Computed values

a-HfAl₂O₅, reaction Hf-O + H2O → Hf-OH + H-O of one molecule with one Hf-O bond, one 2.07 Å bond, chosen for its low-lying saddle point, between the attacked Hf (bonded to 7 O) and the leaving O (bonded to 2 Al and 1 Hf, at 103° and 104° to the bond) by r²SCAN+rVV10 (remark: this method missed its lab check on reaction energies; a learned potential made the glass; other bonds change too; the search is unsure in glasses with a metal; the attacked bond doesn't fully break; includes a lasting rearrangement of the glass) -> Gibbs free energy of reaction at 25 °C with each gas at 1 bar -0.26 eV, Gibbs free energy of reaction at 400 °C with each gas at 1 bar 0.36 eV, Gibbs free energy of reaction at 900 °C with each gas at 1 bar 1.14 eV